tetragonal SnPb₂Ge₃ (I4̄m2), +3% [100] uniaxial strain by DFT (PBEsol) → density of states within about 0.2 eV of the Fermi energy 0.142 states/eV per atom, E_strain 4.694 meV per atom, axial stress under uniaxial loading (tensile positive) 1.684 GPa
tetragonal BaCo₂Bi₂O (P4/mmm), (001) plane strained biaxially by -0.75% by DFT (PBEsol) → density of states within about 0.2 eV of the Fermi energy 1.083 states/eV per atom, spin polarization P close to the Fermi level -29.26 %, maximum spin magnetic moment on a single atom 1.346 μ_B
TiW2NbSi4 (Pmm2), +2% uniaxial strain along [010] by DFT-LDA → density of states within about 0.2 eV of the Fermi energy 0.465 states/eV per atom
HfSTe, 2D slab, ε_biax = -1% in plane by WC → density of states within about 0.2 eV of the Fermi energy 0.236 states/eV per atom
tetragonal Ba₂TiSnSe₆ (P4/mmm) by DFT (r2SCAN) (remark: doubtful) → density of states within about 0.2 eV of the Fermi energy 0.365 states/eV per atom
tetragonal Cd₃BN₃ (P4/mmm), keeping the Mn₃BN₃ lattice by DFT (PBE) → density of states within about 0.2 eV of the Fermi energy 0.100 states/eV per atom
tetragonal Fe₃Ni₂ (P4/mmm), (100) plane strained biaxially by -0.75% by DFT (PBE) → density of states within about 0.2 eV of the Fermi energy 0.688 states/eV per atom, spin polarization P close to the Fermi level -37.66 %, maximum spin magnetic moment on a single atom 2.621 μ_B, E_strain 1.742 meV per atom, mean biaxial stress (tension positive) -3.097 GPa [experimental value: unstrained Fe0.6Ni0.4 (alloy, Fm-3m): ordered moment 2.44 μB (polycrystal, for Fe, 298 K, disordered, neutron scattering)]
hexagonal SrVS₃ (P6₃/mmc) by DFT (PBE) → density of states within about 0.2 eV of the Fermi energy 0.714 states/eV per atom, spin polarization P close to the Fermi level 79.20 %, maximum spin magnetic moment on a single atom 0.759 μ_B
rhombohedral TiPt (R3̄m) by DFT (r2SCAN) → density of states within about 0.2 eV of the Fermi energy 1.261 states/eV per atom, average electron speed at the Fermi level 3.369 10⁵ m/s
hexagonal MoReS₂Se₂ (P6̄m2), +0.5% [11̄00] uniaxial strain by PBE+D3(BJ) → density of states within about 0.2 eV of the Fermi energy 0.402 states/eV per atom, E_strain 0.205 meV per atom, axial stress under uniaxial loading (tensile positive) 0.818 GPa
monoclinic IrPt₂Te₆ (C2/m) by WC → density of states within about 0.2 eV of the Fermi energy 0.234 states/eV per atom
monoclinic Pt₄SiGe₃ (Pm) by optB88-vdW → density of states within about 0.2 eV of the Fermi energy 0.275 states/eV per atom
tetragonal ScZrRu₃Ni₃ (P4̄m2), pressurized to 5 GPa by DFT (r2SCAN) → density of states within about 0.2 eV of the Fermi energy 0.900 states/eV per atom
hexagonal Lu₂Sc₂Si₃ (P6̄m2), pressurized to 4 GPa by DFT (PBEsol) → density of states within about 0.2 eV of the Fermi energy 0.674 states/eV per atom
CdZn2Sn (F-43m) by RPBE (remark: doubtful: the k-mesh, or the interpolation on it, may be too coarse) → density of states within about 0.2 eV of the Fermi energy 0.369 states/eV per atom
Ta4MoS10, sheet, +0.8% biaxial strain in its plane by DFT (PBE) → density of states within about 0.2 eV of the Fermi energy 0.513 states/eV per atom, E_strain 1.944 meV per atom, average in-plane stress (tensile positive) 1.206 N/m